First-principles data

| compound | symmetry | case | theory | remark | result |
|---|---|---|---|---|---|
| BPSG with an atomic ratio B:P:Si = 3:2:14 (modeled as Si₂₈B₆P₄O₇₅) | - | reaction B-O + H2S → B-SH + H-O of one molecule with one B-O bond, at a representative 1.38 Å B–O bond, attacked B coordinated by 3 O, leaving O by 1 B and 1 P, B–O–P angle 142° | transition-state theory on r2SCAN+rVV10 | not checked against measurements; the glass is a bond-switching model; may be several orders of magnitude too high; no tunnelling or back reaction | lg k at 25 °C (rate constant k in s⁻¹, reactant molecule already beside the bond) -19.4; log10 of the reaction rate per bond in s⁻¹ at 25 °C, in equilibrium with the gas at 1 bar -25.7 |
| In-Ga-O in the amorphous phase (In:Ga at. ratio 1:5) | - | O atom (of a hydroxyl; neighbours Ga at 1.88 Å (which has 4 O), In at 2.14 Å (6 O); H at 0.973 Å; 0.97 Å from the defect) at interstitial H (charge +1; as a hydroxyl; nearest metals Ga at 2.4 Å, Ga at 2.6 Å, In at 2.7 Å, Ga at 2.9 Å and Ga at 3.6 Å) | r2SCAN with half a core hole | such values missed their lab check; a learned potential made the glass | change in oxygen K-edge X-ray absorption onset energy from that of the same atom without the defect 1.73 eV; O K-edge XAS centroid shift vs. the same atom in the defect-free structure 1.05 eV |
| Rh (elemental rhodium) | Fm-3m | sheared along [110] on (001), cell otherwise free to relax | DFT-r2SCAN | past the first instability in r2SCAN | ΔV/V_0 at shear strain γ = 14% 1.9 %; ΔV/V_0 at shear strain γ = 17.5% 2.8 %; ΔV/V_0 at shear strain γ = 18.6% 3.0 %; ΔV/V_0 at shear strain γ = 21% 3.7 %; ΔV/V_0 at shear strain γ = 24.5% 4.6 % |
| hydroxylated anatase TiO2(001), with 4.7 terminal OH per nm² | - | N atom (bonded to H, C and N; donating an H bond to O) of intact adsorbed 1,2,4-triazole, coverage 0.78 per nm² | r2SCAN ΔSCF on r2SCAN+rVV10 geometries | the real surface's full reconstruction is left out | N 1s BE (vs. E_vac of the adsorbate-free surface, one-point calibration to experiment) 406.88 eV |
| GaAlAs₂ (space group P-4m2) in which C replaces 6.25% of the Al atoms (6.8×10²⁰ cm⁻³) | - | chemically ordered alloy, periodic neutral impurities, r2SCAN lattice of the undoped host, spin-orbit coupling neglected | DFT-r2SCAN | not checked against measurements | total spin moment per impurity 0.79 Bohr magnetons; local magnetic moment of C 0.12 Bohr magnetons; magnetization on the sites adjacent to C 0.16 Bohr magnetons |
| surface reaction Ru(acac)2(CO)₂* -> Ru(CH₃C(O)CHC(CH₂)O)(acac)(CO)₂* + H* on the (0001) surface of Ru precovered with 5.7 CO per nm² | - | 1.59 nm² cell, acac: acetylacetonate | harmonic transition-state theory on rev-vdW-DF2 | this method missed its lab check on clean surfaces' barriers; any barrier to entering the layer is left out; may be too fast, as any rise to the separated fragments isn't counted | log10 of the probability of reaction per impinging gas molecule at 300 °C, provided the layer does not block it 0.0 |
| p(2×2) asymmetric-dimer reconstruction of clean Si(100) | - | N atom (in C6H18N3Ti; bonded to 2 C and Ti, and to Si of the surface) of the adsorbed product of the step Ti(NMe2)4 → Ti(NMe2)3* + NMe2*, 0.85 nm⁻² coverage | PBEsol ΔSCF on r2SCAN+rVV10 geometries | not checked against measurements; the product may have lower forms | N 1s binding energy minus that of N bonded to 2 C and Ti in gas-phase Ti(NMe2)4 1.64 eV |
| second intermediate in the aqueous cleavage of the Si-N bond of Si(OH)2F-NHSiH3 (a cluster model of silicon nitride) by F⁻ with NH4⁺ | - | 3 further explicit waters, etchant at 1 mol/L, its parts already together, associative path; at this point: adduct | B3LYP-D4/C-PCM | - | silicon–nitrogen separation along the bond to the leaving group 2.026 Å |
| reaction SiHCl₃* → SiCl₃* + H* on Si-terminated ZrSi₂(021) (axes c < a < b) | - | - | rev-vdW-DF2 | - | r(Si···H) of the scissile bond in the transition structure 1.60 Å; magnitude of the imaginary vibrational wavenumber at the saddle point, slab kept rigid 64 cm-1; net Bader charge on the adsorbate in the activated complex -0.36 e; ZPE correction to E_a,fwd -0.03 eV |
| fluorinated bixbyite In2O3(111), with 3.4 bridging F per nm² | - | C atom (in C5H7O2; bonded to H and 2 C) of reacted acetylacetone (enol) (split into C5H7O2 (on In) and H (on O)), coverage 0.56 per nm² | r2SCAN ΔSCF on r2SCAN+rVV10 geometries | not checked against measurements; other products may be lower | ΔBE(C 1s) vs. C bonded to H and 2 C in Hacac(g) -0.59 eV; initial-state part of the C 1s shift (relative to C bonded to H and 2 C in gaseous Hacac) 0.60 eV; final-state (screening) part of the C 1s shift (relative to C bonded to H and 2 C in gaseous Hacac) -1.19 eV |
| initially bare Al(111), then modified (added H: 3.6 per nm²) | - | recoil ejection of AlH from the surface, kick along the outward normal to the group AlH as a whole, which has 6 Al-Al bonds to the surface and whose Al lies 1.61 Å below the highest atom, 0.83 nm² cell at 0 K | PBEsol on r2SCAN geometries | the same calculation in r2SCAN missed its lab check on differences between elements' cohesive energies | energy to remove a neutral AlH fragment to infinity without any relaxation 3.35 eV |
| Zn on Hf's site near the interface of amorphous HfO2 on amorphous InGa3Zn2O8 | - | 2.5 Å into the amorphous HfO2 from interface 2, at a site bonded to 6 O | DFT-HSE06 | one site in one model; a metastable level; the glass itself may hold the carrier; includes a wider rearrangement of the stack; involves a charge at which the stack's own anions bond to each other; not converged with the cell's size; this method missed its lab check | (+1/0) charge transition level above the VBM of amorphous InGa₃Zn₂O₈ 0.81 eV; E_CBM(a-InGa₃Zn₂O₈) − ε(+1/0) 2.05 eV; (+1/0) charge transition level above the VBM of amorphous HfO₂ 0.73 eV; E_CBM(a-HfO₂) − ε(+1/0) 4.83 eV |
| V_W near the a-HfO₂/1L-WSe₂ interface | - | depth 3.2 Å in the WSe₂ monolayer from interface 2, 6 Se neighbours | HSE06+D3(BJ) | one site in one model; the carrier is trapped on other atoms nearby; not converged with the cell's size; a broken-symmetry spin state; this method missed its lab check | CTL (-2/-3) referenced to the VBM of single-layer WSe₂ 1.09 eV; (-2/-3) transition level below the conduction band minimum of monolayer WSe₂ 0.66 eV; (-2/-3) charge transition level above the VBM of amorphous HfO₂ 3.38 eV; E_CBM(a-HfO₂) − ε(-2/-3) 2.17 eV |
| In-Ga-O in the amorphous phase (In:Ga at. ratio 1:1) | - | O atom (bonded to 1 In and 2 Ga; 2.72 Å from the defect) at an O vacancy with one H 2.5 Å away (charge -1; as H on metal; the missing O was bonded to 3 In; the metals nearest to the vacant site are In at 1.6 Å, In at 1.9 Å, In at 2.2 Å, Ga at 3.2 Å and In at 3.5 Å) | DFT-r2SCAN | such values missed their lab check; a learned potential made the glass; metals trap two of the electrons, and in HSE06 such forms are almost never as stable as charge +1 | ¹⁷O quadrupolar coupling constant C_Q 6.51 MHz; quadrupolar asymmetry parameter η_Q 0.34 |
| CaNiIn4 | Cmcm | - | r2SCAN+SOC + Boltzmann transport | the same calculation in r2SCAN missed its lab check | electron mean free path in the a direction at 295 K, as the ρλ product over the electron-phonon resistivity 12.6 nm; electron mean free path λ along b at 295 K, from the ρλ product and the phonon-limited resistivity 10.1 nm; c-axis electron mean free path at 295 K, ρλ/ρ_ph 10.7 nm; a-axis electron mean free path at 295 K (current-weighted average) 13.3 nm; current-weighted electron mean free path along the b axis at 295 K 10.8 nm; λ_e along c (current-weighted, T = 295 K) 11.8 nm |
| perovskite BaZrO3 with 1 Zr for Ba and 1 Ba vacancy in 8 formula units | - | lowest arrangement found, stress-free, space group Pmm2, pseudocubic axes a ≤ b ≤ c | DFT-PBEsol | not checked against measurements; includes local shifts around the defects | average Zr polar off-centering along a 0.000 Å; average Zr polar off-centering along b 0.000 Å; average polar displacement of Zr along c 0.182 Å |